Computed values

At the binary-encounter-Bethe (BEB) theory on G0W0 levels//ωB97X-D3(BJ) level, gaseous MgBr(NH2) (name: amidobromomagnesium) (remark: not checked against measurements) shows an electron energy at the peak of the ionization cross section of 60 eV.